Simulation summary

When V_Ge^0 (site 2 of 7) in SnGe11 (Pmm2) (24-atom supercell, Ge-rich conditions) is calculated with DFT-PBEsol (remark: doubtful), the E_f is 1.7 eV.
When the (110) face of caesium hexachlororuthenate(IV) (Fm-3m) (film thickness 3.6 Å) is calculated with AM05, the vacuum work function is 5.1 eV.
When the (110) surface of Pb2CdSeTe2 (C2/m) (8.3 Å film) is calculated with TM, the E_vac − E_VBM is 4.8 eV.
When the MgZn3S3Se(11-20) surface (P3m1) (film thickness 3.9 Å) is calculated with MS1, the theoretical E_gap is 3.5 eV.
We ran DFT (LDA) on Nb4SeS (Imma) and found that its D(E) averaged from about 0.4 eV below to about 0.4 eV above E_F is 0.622 states/eV per atom.
When the La4Sn2O(100) surface (I4/mmm) (film thickness 9.6 Å) is calculated with r²SCAN+D3(BJ)-ATM, the specific surface energy is 1.0 J/m².
When a neutral S vacancy in Cu2ZnGeS2Se2 (Fmm2) (32-atom cell, from the pure elements) is calculated with DFT-r2SCAN, the E_f is 2.4 eV.
We ran DFT-r2SCAN on TlIn4I5 (Immm) (remark: doubtful) and found that its conduction-band effective mass is 0.29 mₑ.
We ran DFT-PBEsol on Co2Cu2Al (R-3m) and found that its D(E) averaged from about 0.4 eV below to about 0.4 eV above E_F is 0.967 states/eV per atom.
When Ge_S (site 2 of 2) in discandium trisulfide (Fddd) (site fraction 1/24) is calculated with DSH, the theoretical widest band gap in the vicinity of the Fermi level is 1.213 eV, the theoretical energy gap between occupied and unoccupied states is 1.213 eV, the total spin magnetic moment of the cell is 2 μB and the maximum spin magnetic moment on a single atom is 0.579 μB. As measured, undoped Sc2S3 (Fddd) has a band gap of 2.8 eV.
When the Pb5SSe2Te2(010) surface (C2/m) (film thickness 8.8 Å) is calculated with optPBE-vdW, the CBM depth below vacuum is 3.8 eV.
We ran PET-OMat-S (machine-learned potential) on Pt4Se3S (P-1) and found that its ΔH_f is -0.3 eV per atom.
When a nanosheet of Bi2Sb2STe5 (Cm) (layer count 2) is calculated with rev-vdW-DF2, the CBM depth below vacuum is 4.7 eV.
We ran DFT-r2SCAN on LaYFe2CSi2 (Cm) and found that its ΔH_f is -0.5 eV per atom.
When Cr3Ni3C2N2 (Cm) is calculated with DFT (LDA), the net spin moment is 0.0 μB/atom.
When a nanosheet of CoTeS is calculated with DFT (LDA) (remark: doubtful), the vacuum work function is 4.6 eV.
When the Nb5Se4(101) surface (I4/m) (film thickness 12.9 Å) is calculated with DFT-PBEsol, the specific surface energy is 1.5 J/m².
When TaAlCoCu3 (R3m) is calculated with EAM (force field), the polycrystalline shear modulus in the Voigt-Reuss-Hill approximation is 52.49 GPa, the polycrystalline Young's modulus (Hill) is 138.9 GPa, the Γ-point frequency of the computational cell's topmost phonon branch is 383.7 cm-1, the Poisson's ratio (Voigt–Reuss–Hill average) is 0.324, the aggregate compressional wave velocity V_P is 4.620 km s⁻¹ and the v_t (polycrystal) is 2.360 km s⁻¹.
When Cd4Zn6Se3STe6 (Cm) is calculated with DFT-r2SCAN, the density is 5.500 g/cc, the mean nearest-neighbour distance is 2.584 Å, the lattice parameter a is 35.44 Å, the lattice constant b is 4.305 Å, the c-axis lattice parameter is 7.447 Å and the ∠(a, c) of the conventional cell is 94.08 deg.
When HfCo8 (I4/mmm) is calculated with WC, the D(E) averaged from about 0.4 eV below to about 0.4 eV above E_F is 1.127 states/eV per atom, the spin polarisation in the vicinity of the Fermi level is -53.18 % and the maximum spin magnetic moment on a single atom is 1.399 μB.
We ran DFT-r2SCAN on Ru2AlP (Cmcm) and found that its cell volume per atom is 13 Å^3/atom.
We ran DFT-PBEsol on the CaLaIrCu(010) surface (Amm2) (film thickness 10.1 Å) and found that its vacuum work function is 3.3 eV.
When Mn5FePt2Ni8 (P-1) is calculated with DFT-PBEsol, the density is 10.56 g/cc, the mean nearest-neighbour distance is 2.479 Å, the lattice parameter a is 4.375 Å, the lattice constant b is 6.742 Å, the c-axis lattice parameter is 6.758 Å and the average bond length from Fe to its 12 closest atoms is 2.520 Å.
We ran DFT (LDA) on a (110)-oriented slab of Ir2Co2NiAl5 (t_film ≈ 8 Å, surface ∥ parent {101}_tet, Ag replacing the outermost Al) and found that its vacuum work function is 4.5 eV.